Computed values

Compound & Space group & System & Theory & Result \\
\hline
Ni$_{2}$GaAl & Fm-3m & - & r2SCAN & volume per atom 11.8 Å³/atom \\
YZr$_{2}$N$_{3}$ & P-3m1 & (10-12) facet & RPBE & energy of hydrogen adsorption with the revised Perdew–Burke–Ernzerhof (RPBE) functional -0.17 eV \\
K$_{3}$SbO & P1 & H interstitial & r2SCAN, against HSE06's band edges & donor level below the CBM 0.95 eV; defect acceptor level above the valence band edge 0.64 eV; distance of the deepest charge transition level from the closer band edge 0.64 eV; H⁺ interstitial formation energy at the valence band edge 0.29 eV \\
NaTi$_{5}$O$_{4}$ & P-3m1 & compare: mixture & PBEsol against the same mixture relaxed again & E(compound) − E(competing-phase mixture) in PBEsol 59 meV per atom \\
CaMgSnS$_{4}$ & P4$_{1}$22 & - & HSE06 & computed direct gap E$_{g}$^dir 2.65 eV \\
Ti$_{8}$TaW$_{11}$N$_{20}$ & Pm & (10-3) facet & r2SCAN & E$_{surf}$ 2.61 J/m² \\
Ti$_{2}$BC & C2/m & - & LDA & computed energy gap 0.00 eV \\
La$_{3}$GdW$_{6}$O$_{23}$S & P1 & - & r2SCAN & volume per atom 15.3 Å³/atom \\
Ta$_{4}$NbRe$_{5}$ & I4/mmm & (101) facet & r2SCAN & E$_{surf}$ 3.57 J/m² \\
MnCo & P4/mmm & - & r2SCAN & enthalpy of formation -0.14 eV/atom \\
titanite-type CaSi$_{2}$O$_{5}$ & C2/c & Cl interstitial & r2SCAN, against HSE06's band edges & defect acceptor level above the valence band edge 2.88 eV; distance of the deepest charge transition level from the closer band edge 2.88 eV \\
ScSiTe & P4/nmm & - & r2SCAN+rVV10 & volume per atom 21.2 Å³/atom \\
Ba$_{4}$Be$_{4}$Ge$_{19}$ & I-43m & - & r2SCAN & B$_{0}$ 66 GPa \\
ZrNb2WMoO13 & Pm & - & r2SCAN & volume per atom 14.2 Å³/atom \\
lutetium oxycarbonate & Cmcm & - & r2SCAN & B$_{0}$ 151 GPa \\
LiAlO2 & I41/amd & - & GW (G0W0 from r2SCAN) & computed energy gap 9.73 eV \\